Simulation summary

| formula | space group | system | theory | result |
|---|---|---|---|---|
| Al8As7Sb | R3 | - | HSE | theoretical Eg (direct) 0.723 eV; median optical transition energy 3.899 eV |
| CoPdNi | Imm2 | (001) plane strained biaxially by -1.6% | EAM (force field) | elastic strain energy 4.713 meV/atom; average in-plane stress (tensile positive) -3.794 GPa |